| formula | system | method | remark | result |
|---|---|---|---|---|
| amorphous SiO2 with 4.1 OH per nm² | etch step (*O)2SiF(OH) + HF(g) + H2O(g) → (*O)SiF2(OH) + *OH + H2O(g) (HF breaking the Si-O back bond, with H2O as the proton's relay), at a site where one Si atom starts bonded to F at 1.59, O at 1.59, O at 1.61, O at 1.63 Å, 1.45 nm² cell | r2SCAN+rVV10 | this method missed its lab check on barriers; a better way to the gas may need less; one patch of a glass that a learned potential made; one site of one small amorphous model; the reference surface relaxed to a lower form; the surface is metastable, as it has a lower form | overall energy barrier, desorption included (largest energy rise from any state to any later state) 0.99 eV |
| Si(100)-(2×1), with one NH2 and one H on each dimer, and every NH2 on the same side of the row | reaction N-H* + Hf(NEtMe)4 → N-Hf(NEtMe)3* + HNEtMe (first ligand exchange), 1.18 nm² cell | ωB97M-V//r2SCAN+rVV10 | r2SCAN+rVV10 missed its lab check on barriers | overall activation energy, largest rise from any state to a later one, with desorption included 0.54 eV |